{"compound": "YGdO2Te", "space_group": "I4mm, tetragonal", "method": "HSE06", "computed least direct gap [eV]": 2.20}
{"compound": "rhodium(IV) oxide (RhO2)", "space_group": "I4/m, tetragonal", "method": "PBEsol", "resistivity times mean free path [10⁻¹⁶ Ω m²]": 54.9, "resistivity times mean free path, along the best axis [10⁻¹⁶ Ω m²]": 36.7, "resistivity times mean free path, along the worst axis [10⁻¹⁶ Ω m²]": 73.2, "spin polarisation of the current, negative for the minority spin [%]": 0.00, "ratio of the highest to the middle plasma frequency": 1.3}
{"compound": "Ba2Hg3S2", "space_group": "P4/nmm", "method": "r²SCAN", "remark": "with spin-orbit coupling", "energy above competing phases [meV/atom]": 78}
{"compound": "Ba7Ru2O12", "space_group": "P21212", "method": "r²SCAN", "net magnetic moment [μB/atom]": 0.00}
{"compound": "PtBe5Te6", "space_group": "P-4m2, tetragonal", "method": "r²SCAN", "shear modulus [GPa]": 32, "Young's modulus [GPa]": 83}
{"compound": "chromium sesquioxide (Cr2O3)", "space_group": "Pbca, orthorhombic", "system": "double counting: following, bands: r2scan, kelvin: 600, wavelength: 633", "measured": "Cr2O3 (R-3c): band gap 3.4 eV", "method": "r2SCAN+DMFT at 600 K with no U on the anions", "gap of the paramagnet in DMFT's optics [eV]": 1.7, "reflectance at 633 nm by DMFT [%]": 24, "absorption coefficient at 633 nm by DMFT [per μm]": 2.6, "photon energy at which an insulator's absorption reaches 5 per μm by DMFT [eV]": 2.2, "solar absorptance of an insulator's 200 nm film by DMFT [%]": 35}
{"compound": "WRh2O6", "space_group": "P-31m, trigonal", "system": "temperature: 300", "method": "HSE06", "lattice thermal conductivity along c at 300 K by the Boltzmann equation in HSE06 [W/(m K)]": 28.72}
{"compound": "PbSnGe2Te4", "space_group": "R3m", "system": "temperature: 300", "method": "r2SCAN+rVV10", "lattice thermal conductivity along c at 300 K by the Boltzmann equation in r2SCAN [W/(m K)]": 0.77}
{"compound": "GeSiO4", "space_group": "P2/c, monoclinic", "system": "temperature: 300, bands: hse06, carriers: electrons, doping: 19", "method": "perturbation theory (r2SCAN)", "electronic permittivity, as AMSET was given it": 3.7}
{"compound": "Ba7SrCaSi12O15C6N20", "space_group": "P1, triclinic", "method": "PBE0", "remark": "without LO-TO splitting", "highest zone-center phonon frequency [cm-1]": 2328}
{"compound": "Sn2FeSbO8", "space_group": "Immm, orthorhombic", "method": "r2SCAN+U", "density [g/cm³]": 6.48, "energy above competing phases [meV/atom]": 9}
{"compound": "NbZnMgLaN4", "space_group": "I-4, tetragonal", "method": "r²SCAN", "density [g/cm³]": 5.71, "energy above competing phases [meV/atom]": 29, "cohesive energy [eV/atom]": 5.17}
{"compound": "GaOsWLi", "space_group": "F-43m, cubic", "method": "r²SCAN", "bulk modulus [GPa]": 218}
{"compound": "Mn2Bi2La4O4Te", "space_group": "I4/mmm, tetragonal", "system": "temperature: 300", "method": "r²SCAN", "share of the heat-carrying phonons' scattering that is by four-phonon collisions at 300 K by the Boltzmann equation in r2SCAN [%]": 9.0, "free path beyond which half of the heat is carried at 300 K by the Boltzmann equation in r2SCAN [nm]": 15.6}
{"compound": "AlGa3GeTe4", "space_group": "P1, triclinic", "method": "r2SCANh", "computed least direct gap [eV]": 2.10, "computed band gap with spin-orbit coupling [eV]": 1.76, "density [g/cm³]": 5.15, "energy above competing phases [meV/atom]": 18}
{"compound": "Zr2GaN", "space_group": "P63/mmc", "method": "anisotropic Eliashberg theory in r2SCAN", "superconducting temperature by anisotropic Eliashberg theory in r2SCAN, with any correction for spin-orbit coupling [K]": 1.2}
{"compound": "divanadium pentoxide (V2O5)", "space_group": "I4/mmm, tetragonal", "method": "derived from perturbation theory for the dielectric response (r2SCAN)", "largest principal Born charge of V [e]": 15.04, "largest principal refractive index": 3.18}
{"compound": "AlHg2AgTe4", "space_group": "I-4, tetragonal", "system": "temperature: 300, bands: hse06, carriers: electrons, doping: 19", "method": "strained cells' stresses (r2SCAN)", "longitudinal modulus, as AMSET was given it [GPa]": 64}
{"compound": "MoVTe2Cl2", "space_group": "P3m1, trigonal", "method": "r2SCAN+rVV10", "largest atomic moment [μB]": 2.42, "magnetisation [T]": 0.00, "lead of parallel spins over the best other order [meV per magnetic atom]": -70}
{"compound": "K2Rb2Cs2O", "space_group": "I41/acd, tetragonal", "system": "wavelength: 633, thickness: 10", "method": "r²SCAN", "least plasma energy over polarisations [eV]": 1.86, "ratio of the second-greatest to the greatest of the three principal plasma energies": 1, "width of the clear window above the lowest plasmon [eV]": 9.86, "reflectance at 633 nm [%]": 67, "plasmonic quality −ε1/ε2 at 633 nm": 1.75, "lightness L*": 80}
{"compound": "Mn2NaTe3", "space_group": "C2/m, monoclinic", "method": "r²SCAN", "density [g/cm³]": 4.48, "energy above competing phases [meV/atom]": 60, "cohesive energy [eV/atom]": 3.04}
{"compound": "Al3Ge", "space_group": "Cmcm, orthorhombic", "method": "r²SCAN", "volume [Å³/atom]": 17.9}
{"compound": "Ti2ScB4C", "space_group": "R-3m, rhombohedral", "method": "r²SCAN", "resistivity at 300 K of a square wire 8 nm wide in r2SCAN [μΩ cm]": 25.3}
{"compound": "Ga2La2PbSrO8", "space_group": "P21, monoclinic", "method": "r²SCAN", "net magnetic moment [μB/atom]": 0.00}